DFT results

Formula	Symmetry	Functional	Electron band mass [m₀]
MgAlInHfO₆	R3	EV93	0.43